{"compound": "Al₃Ru₂", "space_group": "I4/mmm", "method": "DFT (LDA)", "density of states N(E) averaged over approximately EF ± 0.4 eV [states/eV per atom]": 0.359}
{"compound": "NbTiCAs", "space_group": "P3̄m1", "method": "DFT-r2SCAN", "density of states N(E) averaged over approximately EF ± 0.4 eV [states/eV per atom]": 0.273}
{"compound": "W₃TaS₃Se₅", "space_group": "P1", "system": "Bi_W defect (next to 1 S and 5 Se), sublattice concentration 1/6", "method": "HSE06+D3(BJ)", "density of states N(E) averaged over approximately EF ± 0.4 eV [states/eV per atom]": 0.325}
{"compound": "Mg4As2N", "space_group": "Fmmm", "method": "r2SCAN+D4", "density of states N(E) averaged over approximately EF ± 0.4 eV [states/eV per atom]": 0.473}
{"compound": "W₃Nb₄", "space_group": "P1", "system": "neutral Vac_Nb defect (site 2 of 4), supercell size: 35 atoms", "method": "DFT-PBEsol", "remark": "doubtful: it relaxed to a cell whose proportions differ from the given one's by over 8%", "density of states N(E) averaged over approximately EF ± 0.4 eV [states/eV per atom]": 0.818}
{"compound": "BiPd₁₄Pt", "space_group": "Amm2", "system": "neutral Vac_Pd defect (site 2 of 7), supercell size: 32 atoms", "method": "vdW-DF-C09", "density of states N(E) averaged over approximately EF ± 0.4 eV [states/eV per atom]": 1.463}
{"compound": "L12 MnPt3", "space_group": "Pm-3m", "system": "Si substituting for Pt, 1 in 24", "method": "DFT-r2SCAN", "remark": "doubtful", "density of states N(E) averaged over approximately EF ± 0.4 eV [states/eV per atom]": 0.545}
{"compound": "CdSnSe₂", "space_group": "P4/mmm", "method": "DFT-PBEsol", "density of states N(E) averaged over approximately EF ± 0.4 eV [states/eV per atom]": 0.193}
{"compound": "CuPdBa₂P₂", "space_group": "P6̄m2", "system": "neutral Vac_Pd defect, supercell size: 24 atoms", "method": "DFT-PBEsol", "remark": "doubtful", "density of states N(E) averaged over approximately EF ± 0.4 eV [states/eV per atom]": 0.372}
{"compound": "MgSc6Ir5", "space_group": "C2/m", "system": "Rh substituting for Ir (site 1 of 3), 1 in 10", "method": "HSE03", "density of states N(E) averaged over approximately EF ± 0.4 eV [states/eV per atom]": 0.297}
{"compound": "Hf3Sn2Se5Te5", "space_group": "P1", "system": "neutral Se vacancy (site 5 of 5), 30-atom cell", "method": "r2SCAN+D3(BJ)-ATM", "density of states N(E) averaged over approximately EF ± 0.4 eV [states/eV per atom]": 0.299}
{"compound": "ZnLaSi", "space_group": "P6₃/mmc", "system": "Ge_Si defect, sublattice concentration 1/12", "method": "DFT-HSE06", "density of states N(E) averaged over approximately EF ± 0.4 eV [states/eV per atom]": 0.477}
{"compound": "Mo₃Ge₂Si₄", "space_group": "I4/mmm", "method": "DFT-HSE06", "density of states N(E) averaged over approximately EF ± 0.4 eV [states/eV per atom]": 0.072, "G_VRH [GPa]": 189.1, "Young's modulus (Voigt–Reuss–Hill average) [GPa]": 438.5, "c11 [GPa]": 413.1, "c12 [GPa]": 118.7, "c13 [GPa]": 92.86}
{"compound": "1T-niobium diselenide", "system": "Zr_Nb defect, with 11.1% zirconium", "method": "GFN1-xTB (tight binding)", "remark": "doubtful: it relaxed to a cell whose proportions differ from the given one's by over 8%", "density of states N(E) averaged over approximately EF ± 0.4 eV [states/eV per atom]": 1.010}
{"compound": "CuAgHf", "space_group": "P4/mmm", "method": "optPBE-vdW", "density of states N(E) averaged over approximately EF ± 0.4 eV [states/eV per atom]": 0.512}
{"compound": "SnAu₂Ca₅", "space_group": "Fmmm", "system": "neutral Vac_Sn defect, supercell size: 32 atoms", "method": "r2SCAN+SOC", "density of states N(E) averaged over approximately EF ± 0.4 eV [states/eV per atom]": 0.634}
{"compound": "Al₈Mn₄La", "space_group": "C2/m", "method": "DFT-HSE06", "remark": "not the ground state", "density of states N(E) averaged over approximately EF ± 0.4 eV [states/eV per atom]": 0.339, "spin polarization near EF [%]": -35.14, "maximum atom-resolved spin moment [Bohr magnetons]": 3.936}
{"compound": "Cu₇AgCo₆", "space_group": "Amm2", "system": "Pt_Co defect (site 3 of 6), with 8.33% platinum", "method": "BEEF-vdW", "density of states N(E) averaged over approximately EF ± 0.4 eV [states/eV per atom]": 0.775, "spin polarization near EF [%]": -58.47, "total magnetic moment per cell [Bohr magnetons]": 17.39, "maximum atom-resolved spin moment [Bohr magnetons]": 1.622}
{"compound": "Ir₄Zr₃HfSb₄", "space_group": "P4̄2m", "method": "DFT (LDA)", "density of states N(E) averaged over approximately EF ± 0.4 eV [states/eV per atom]": 0.324, "HfIrSb–ZrIrSb mixing energy (P4̄2m endmembers as reference) [meV atom⁻¹]": -13.88}
{"compound": "L12 Ir₃Nb", "system": "Co_Ir defect, with 4.17% cobalt", "method": "DFT-r2SCAN", "density of states N(E) averaged over approximately EF ± 0.4 eV [states/eV per atom]": 0.411}
{"compound": "Rh₆HfSb", "space_group": "P4/mmm", "system": "Ag_Rh defect (site 2 of 2), sublattice concentration 1/24", "method": "r2SCAN+SOC", "density of states N(E) averaged over approximately EF ± 0.4 eV [states/eV per atom]": 0.706}
{"compound": "Co₁₀HfLa", "space_group": "Pmmm", "system": "neutral Laᵢ defect, supercell size: 24 atoms", "method": "WC", "density of states N(E) averaged over approximately EF ± 0.4 eV [states/eV per atom]": 1.365, "spin polarization near EF [%]": -59.59, "total magnetic moment per cell [Bohr magnetons]": 23.81, "maximum atom-resolved spin moment [Bohr magnetons]": 1.485}
{"compound": "Mg3Au2In", "space_group": "Pmc21", "system": "neutral In vacancy, 24-atom cell", "method": "v2-sregTM", "density of states N(E) averaged over approximately EF ± 0.4 eV [states/eV per atom]": 0.337}
{"compound": "GaZnRh₄Sc₂", "space_group": "P4/mmm", "system": "neutral Zn_Rh defect, supercell size: 32 atoms", "method": "DFT-r2SCAN", "density of states N(E) averaged over approximately EF ± 0.4 eV [states/eV per atom]": 0.265}